DFT results

HSE06 run on Hf4MnRh3 intermetallic (space group P4/mmm), (110)-oriented surface, slab thickness = 6.8 Å (remark: doubtful: it includes the strain energy of another functional's geometry) finished: surface energy per unit area = 1.52 J/m2